{"formula": "unmodified HfO2(001) in the monoclinic phase", "case": "ordered monolayer of the carboxylic acid C19H38O2 (R-COOH → RCOO* + H*, R = octadecyl, H* on a surface anion)", "xc": "optB88-vdW on rev-vdW-DF2 geometries", "remark": "this kind of calculation missed its lab check; at one density or more, includes a rearrangement of the surface", "packing density with the lower energy per molecule (2.53 vs. 3.79) [molecules/nm²]": 2.53}